Simulation summary

1. V_Si near SiO2/4H-SiC on the polar (0001) and (000-1) faces, in the 4H-SiC, 0.7 Å away from interface 1 with SiO2, Si face (0001): TASK (remark: one site in one model; the same calculation in HSE06 missed its lab check) transition level above valence band of 4H-SiC (-2/-3) 2.47 eV